W2MoReS8 (Pm); r2SCAN+D3(BJ) (remark: doubtful); density of states within about 0.4 eV of the Fermi energy: 0.324 states/eV per atom
TiNiSi2 (Pmn21), (100) surface, 9.5 Å film; r2SCAN (remark: doubtful: it includes the strain energy of another functional's geometry); surface energy σ: 1.43 J/m²
R8 Si (R-3), (10-11) facet, 19.8 Å thick hydrogen-passivated film; LAK; E_vac − E_CBM: 3.82 eV
InGaScAlO6 (R3); LDA (remark: doubtful: it includes the strain energy of another functional's geometry); energy relative to the composition-weighted average of InGaAl2O6 and InGaSc2O6 in their R3 forms: 20.49 meV atom⁻¹